At the PET-MAD-S 1.6 (machine-learned potential) level, Al₄SbPAs₂ [Pm] (uniaxially strained by +1.5% along [001], zero transverse strain) (remark: without LO-TO splitting) shows a highest-frequency Γ mode without LO–TO splitting of 386 cm^-1.